First-principles data

layer of atomic N on the Mo(110) surface, 5.3 N atoms/nm²
functional: RPBE on rescaled rev-vdW-DF2 geometries
remark: the same calculation in rev-vdW-DF2 missed its lab check on pure metals
mean adsorption energy per N atom (N taken from gaseous NH3 minus 3/2 H2, negative if exothermic): -0.66 eV

layer of atomic N on the Rh(111) surface, 10.6 N atoms/nm²
functional: RPBE on rescaled rev-vdW-DF2 geometries
remark: the same calculation in rev-vdW-DF2 missed its lab check on pure metals; metastable, as a structure with two adatoms bonded lies lower
mean adsorption energy per N atom (N taken from gaseous NH3 minus 3/2 H2, negative if exothermic): 1.42 eV

a layer of atomic N on the Ni/Si-terminated NiSi(111) surface, axes b < a < c, 10.4 N atoms/nm²
functional: rev-vdW-DF2
remark: this method missed its lab check on pure metals
mean adsorption energy per N atom (N taken from gaseous NH3 minus 3/2 H2, negative if exothermic): 0.19 eV